{"compound": "hydroxylated (-111) surface of monoclinic HfO2 with terminal and bridging OH coverages of 2.3 and 2.3 nm⁻², respectively", "system": "reaction [C6H6N]* + Hf(NMe2)4 → NMe2* + [C6H6N]Hf(NMe2)3 (Hf(NMe2)4 = tetrakis(dimethylamido)hafnium) at a full inhibitor layer of aniline (bound by aniline + OH* → C6H6N* + H2O; 4.6 per nm²), 1.31 nm² cell", "method": "optB88-vdW//r2SCAN+rVV10", "remark": "not checked against measurements; from a constrained structure, not a true saddle", "TS energy relative to separated reactants [eV]": 7.04, "activation energy from the adsorbed state [eV]": 7.90}
{"compound": "bare TiN(100) surface", "system": "MoO2Cl2 adsorbed on a full inhibitor layer of 1,2-ethanedithiol (bound by ethanedithiol → C2H5S2* + ½ H2; 3.4 per nm²), 1.78 nm² cell", "method": "optB88-vdW//r2SCAN+rVV10", "remark": "not checked against measurements; the inhibitors move aside, over an unknown barrier; the reference layer relaxed to a lower form", "E_ads of the molecule (negative = bound) [eV]": -1.96}
{"compound": "amorphous MoO3 with 4.1 OH per nm² (a model of molybdenum's native oxide)", "system": "reaction O-[C3H9Si]* + MoCl5 → O-MoCl4* + [C3H9Si]Cl at a full inhibitor layer of (dimethylamino)trimethylsilane (bound by SiMe3(NMe2) + H* → SiC3H9* + C2H7N; 2.7 per nm²), 1.46 nm² cell", "method": "HSE06-D3(BJ)//r2SCAN+rVV10", "remark": "not checked against measurements; one patch of a glass that a learned potential made", "energy of the adsorbed products relative to the separated reactants [eV]": 0.10, "energy of the separated products relative to the separated reactants [eV]": -0.01}
{"compound": "bare Ru(0001)", "system": "H2O adsorbed on a full inhibitor layer of isopropanol (bound by iPrOH → C3H7O* + ½ H2; 3.8 per nm²), 1.57 nm² cell", "method": "r2SCAN+rVV10", "remark": "includes a rearrangement of the surface", "closest approach of the molecule's O to any surface Ru atom [angstrom]": 2.17, "closest approach of the molecule's H to any surface O atom [angstrom]": 1.40, "maximum fractional increase in the molecule's O-H bond length upon adsorption [%]": 11, "adsorbate net charge from Bader analysis [e]": 0.02}
{"compound": "α-cristobalite SiO2(101) with a surface Si-H density of 4.9 nm⁻²", "system": "reaction Si-H* + Hf(NEtMe)4 → Si-NEtMe* + HfH(NEtMe)3 (Hf(NEtMe)4 = tetrakis(ethylmethylamido)hafnium), 1.63 nm² cell", "method": "rev-vdW-DF2//r2SCAN+rVV10", "remark": "r2SCAN+rVV10 missed its lab check on barriers; an unconfirmed saddle", "activation energy from the adsorbed state [eV]": 0.66, "TS energy relative to separated reactants [eV]": 0.05}
{"compound": "O-precovered W(110) (θ = 0.5 ML, threefold hollows, 2×1 structure)", "system": "MoCl5 adsorbed on a full inhibitor layer of (dimethylamino)trimethylsilane (bound by SiMe3(NMe2) → SiC3H9* + C2H6N*; 1.2 per nm²), less one molecule per cell,, 1.70 nm² cell", "method": "transition-state theory on rev-vdW-DF2//r2SCAN+rVV10", "remark": "not checked against measurements; with estimated vibrations", "molecular desorption activation energy from the local Arrhenius slope at 400 °C [eV]": 2.96, "log10 of the rate constant for non-dissociative desorption in s⁻¹ at 250 °C": -11.0, "log10 of the rate constant for non-dissociative desorption in s⁻¹ at 400 °C": -4.6, "log10 of the rate constant for non-dissociative desorption in s⁻¹ at 550 °C": -0.5}
{"compound": "bare rhodium(111)", "system": "tetrakis(dimethylamido)hafnium adsorbed, 0.99 nm² cell", "method": "rev-vdW-DF2//r2SCAN+rVV10", "remark": "this method missed its lab check on desorption; crowded by its periodic images; its electronic state is in doubt; r2SCAN+rVV10's magnetism here may be an artefact", "E_ads of the molecule (negative = bound) [eV]": -3.28}
{"compound": "bare molybdenum(110)", "system": "reaction [C8H18O3P]* + Mo(CO)6 → [C8H18O3P]Mo(CO)5* + CO at a full inhibitor layer of octylphosphonic acid (bound by OctPO3H2 → PC8H18O3* + ½ H2; 5.9 per nm²), 1.54 nm² cell, gas at 10 Pa", "method": "transition-state theory on rev-vdW-DF2//r2SCAN+rVV10", "remark": "not checked against measurements; from a constrained structure, not a true saddle; with estimated vibrations", "activation energy for reaction out of the adsorbed state from the Arrhenius equation at 250 °C [eV]": 12.03, "log10 k_fwd (k_fwd in s⁻¹, adsorbed reactant) at 250 °C": -106.9, "decadic logarithm of the reaction probability per incident molecule at 250 °C": -121.5}
{"compound": "bare cobalt(0001)", "system": "reaction [C4H9O3P]H* + MoO2Cl2 → [C4H9O3P]MoOCl2(OH)* at a full inhibitor layer of butylphosphonic acid (bound by BuPO3H2 → PC4H10O3* + ½ H2; 5.4 per nm²), less one molecule per cell,, 1.47 nm² cell", "method": "optB88-vdW//r2SCAN+rVV10", "remark": "not checked against measurements; the top may be a constrained point on the way into the layer", "TS energy relative to separated reactants [eV]": -0.07}
{"compound": "bare copper(100)", "system": "tricarbonyl(trimethylenemethane)ruthenium adsorbed on a full inhibitor layer of (dimethylamino)trimethylsilane (bound by SiMe3(NMe2) → SiC5H14N* + ½ H2; 2.0 per nm²), 1.01 nm² cell", "method": "transition-state theory on r2SCAN+rVV10", "remark": "not checked against measurements; with estimated vibrations", "log10 of the rate constant for non-dissociative desorption in s⁻¹ at 150 °C": 11.9}
{"compound": "bare iridium(111)", "system": "reaction SiC5H14N* → SiC4H12N* + CH* + H* at a full inhibitor layer of (dimethylamino)trimethylsilane (bound by SiMe3(NMe2) → SiC5H14N* + ½ H2; 1.9 per nm²), 1.59 nm² cell", "method": "optB88-vdW//r2SCAN+rVV10", "remark": "r2SCAN+rVV10 missed its lab check on layers' densities and losses; other bonds change too; the products may lie far above their lowest places", "reaction energy to the adsorbed products [eV]": -0.75}
{"compound": "bare cubic TaN(100), distorted", "system": "pyridine adsorbed, 1.54 nm² cell", "method": "r2SCAN+rVV10", "remark": "a structure isn't fully relaxed; the ideal slab's distortion is peculiar to this cell", "closest approach of the molecule's N to any surface Ta atom [angstrom]": 2.18, "closest approach of the molecule's C to any surface Ta atom [angstrom]": 2.28, "greatest lengthening of any carbon–carbon bond in the molecule upon adsorption [%]": 8, "adsorbate net charge from Bader analysis [e]": -1.06}
{"compound": "amorphous Ta2O5 surface with an OH density of 4.7 nm⁻²", "system": "(1,3-cyclohexadiene)(p-cymene)ruthenium adsorbed, 1.27 nm² cell", "method": "HSE06-D3(BJ)//r2SCAN+rVV10", "remark": "not checked against measurements; one patch of a glass that a learned potential made; the slab has a lower form", "E_ads of the molecule (negative = bound) [eV]": -1.72}